Crystal, Space group, Functional, Long-wavelength index of refraction, ion-clamped dielectric constant, n at 589 nm, Long-wavelength Δn, Optical anisotropy Δn (589 nm), Abbe number
triclinic C18H42O2OsP2, "P-1, triclinic", r2SCAN+rVV10 shifted to the HSE06 gap, 1.72, 2.96, 1.75, 0.112, 0.131, 33